optB88-vdW run on Ir2CuAl4 (space group R-3m) finished: density of states within about 0.2 eV of the Fermi level = 0.261 states/eV per atom
HSE06+D3(BJ) run on C12H10Cl2ZnN2O4 (space group P-1, triclinic) finished: formation energy = -0.4 eV per atom
OFR2 run on LaSr3Pd (space group I4mm, tetragonal) finished: volume = 43 Å³ per atom
DFT-PBEsol run on Cr2CoGe (space group P4/mmm) (remark: without LO-TO splitting) finished: highest zone-center phonon frequency = 305 cm⁻¹